Calculated properties

- w-ZnS:Ca with Ca at 41.7% of cation sites, fully relaxed, single Zn₂₈Ca₂₀S₄₈ SQS, single domain: HSE (remark: not checked against measurements) d33,f of a substrate-clamped film along the c axis 22.67 pm/V
- the aqueous cleavage of the Si-H bond of SiH-H on an edge of a ten-atom cage cut from silicon and capped with H, as on a (100) face (a cluster model of silicon) by NH2O⁻, 3 further explicit waters, etchant at 1 mol/L, associative path: r2SCAN-D4/SMD//B3LYP-D4 (remark: this method missed its lab check; the change with temperature is unreliable) log10 k (Eyring, per bond, k in s⁻¹, 80 °C, 1 M etchant) 2.5
- clean β-Ga₂O₃(010) surface, etch step *OH + *OH → *O + H2O(g) (H2O forming from OH and a neighbouring OH; once the site has reacted with 2 HCl), lateral cell size: 1.37 nm²: r2SCAN+rVV10 (remark: the saddle covers only a later part of the step; the surface is metastable, as it has a lower form) O-H distance at the transition state (a bond that the reaction forms) 1.03 Å, scissile O–H bond length in the transition structure 1.58 Å, O···Ga distance in the TS, shorter of the two bonds that break 1.98 Å, O-Ga bond length at the saddle point, longer of two broken bonds 3.66 Å
- Si(100)-2×1 slab with one OH on every dimer atom on one side of the row and one H on every dimer atom on the other, reaction O-H* + O-AlMe(OiPr)* → (O)2Al(OiPr)* + CH4 (later ligand exchange; following O-H* + AlMe2(OiPr) → O-AlMe(OiPr)* + CH4; the grafted Al is bonded to one O and one OH of the surface), computational cell spanning 1.18 nm^2: r2SCAN+rVV10 change in slab dipole per cell along the outward normal from before to after the step, once any volatile product has left 0.39 e Å
- gas-phase ion-pair formation e⁻ + Mo(NtBu)(NH2) → Mo(NtBu)⁺ + NH2⁻ + e⁻: CCSD(T)//ωB97X-D3(BJ) (remark: not checked against measurements) thermochemical threshold Eth(0 K) 9.25 eV
- zircon (ZrSiO₄), P–N complex (P_Si–N_O), in the q = 0 charge state: r²SCAN (remark: such values missed their lab check) defect-induced change in the 1s binding energy of one oxygen atom 1.9 Å from the center of the defect (initial-state model, relative to the perfect crystal) 0.53 eV, O 1s core-electron binding energy shift ΔCEBE referenced to defect-free bulk (initial-state model, mean of 2 atoms at a distance of 2.1 Å from the defect centre) 0.62 eV, O 1s core-electron binding energy shift ΔCEBE referenced to defect-free bulk (initial-state model, mean of 2 atoms at a distance of 3.0 Å from the defect centre) -0.07 eV, O 1s core-electron binding energy shift ΔCEBE referenced to defect-free bulk (initial-state model, mean of 2 atoms at a distance of 3.1 Å from the defect centre) -0.09 eV, defect-induced change in the 1s binding energy of one oxygen atom 3.3 Å from the center of the defect (initial-state model, relative to the perfect crystal) -0.06 eV, defect-induced change in the 1s binding energy of one oxygen atom 3.4 Å from the center of the defect (initial-state model, relative to the perfect crystal) 0.03 eV
- diamond-cubic Ge in Fd-3m, Co on Ge's site, at the measured lattice, charge -1, spin 1, about C3v symmetry, nucleus: Ge with 1 Co at 2.36 Å and 3 Ge at 2.43 to 2.47 Å, 2.36 Å from the atom with the most spin, mean of 3 alike: r2SCAN on HSE06 geometries (remark: sensitive to the k-mesh; the isotropic part lacks core polarization) ⁷³Ge isotropic HF parameter a -14.9 MHz, b(⁷³Ge) (hyperfine tensor with A∥ = a + 2b) -0.12 MHz
- an adlayer of N(CH3)2 on Al-terminated Ni2Al3(10-11), 1.21 nm² cell: rev-vdW-DF2 work function at a coverage of 5.8 per nm² 2.69 eV, mean atoms-in-molecules (Bader) net charge per adsorbate at 5.8 per square nanometre -0.90 e
- WSi2 in I4/mmm, N migration by the interstitial mechanism, at the highest saddle for diffusion within the (001) plane, N next to 2 Si and 2 W: r²SCAN partial charge on nitrogen from Bader analysis -1.97 e, N Bader volume 9.8 Å³
- W(110) with B at the transition state for inward diffusion, between the most stable adsorbed and absorbed (≤ 2.15 Å deep) states of B, at 1.8 atoms/nm²: rev-vdW-DF2 Δr_max (host atoms) 0.65 Å, host-lattice strain energy 3.22 eV
- wurtzite gallium nitride in P6₃mc, F–P complex (Fᵢ–P_N), spin-polarized, total moment 1 μB at charge state +2 and 0 μB at charge state +1, not the lowest-energy structure but a metastable one at charge state +1: DD-r2SCAN + one-dimensional multiphonon theory with HSE06 coupling (remark: it has rearranged away from the named sites; one charge is never the lowest (negative U); other routes probably dominate; depends on where the coupling is taken; such values missed their lab check badly, and real capture can be far faster) electron capture cross-section σn at 300 K via direct multiphonon emission, defect charge q = +2 before capture 1.6e-20 cm²
- gas-phase dissociative electron attachment e⁻ + CoCp(C2H4) → CoCp⁻ + C2H4: CCSD(T)//ωB97X-D3(BJ) (remark: not checked against measurements; spin-contaminated; a structure keeps a stray imaginary mode) thermochemical threshold Eth(0 K) 1.04 eV